Computed values

Q: What does r²SCAN+rVV10 give for the etch step *Ga + *NH + HF(g) + HF(g) → *Ga-F + *NH-H + HF(g) (HF splitting its H-F bond over Ga and NH, with a second HF as the proton's relay) on GaN(10-10), with one F on each top Ga and one H on each top N (0.99 nm² cell) (remark: the product has a lower form)?
A: The d(Ga–F) of the new bond in the product is 1.83 angstrom and the d(N–H) of the new bond in the product is 1.04 angstrom.